ordered Hf0.5Zr0.5Ta0.5Nb0.5S4 (P2/m, monoclinic)
functional: PBE+D3(BJ)
ΔHf: -1.38 eV atom⁻¹